{"formula": "LiNaTe", "sg": "Pnma, orthorhombic", "xc": "hybrid DFT (HSE06)", "calculated minimum direct band gap [eV]": 3.22, "calculated band-gap energy (incl. SOC) [eV]": 2.97}